Compound  Space group  Case  Method  Electronic density of states near the Fermi level (within about 0.4 eV) [states/eV per atom]
W3P  I-42m  Se substituting for P, 25% Se  HSE06 hybrid DFT  0.500